1. Al4ZnS7 (space group Pmn21): r²SCAN+rVV10 electron effective mass 0.56 m_e
2. triclinic CeP5O14: r²SCAN+U distance to the next valence band of its spin 0.10 eV, distance to the valence top of the other spin 2.81 eV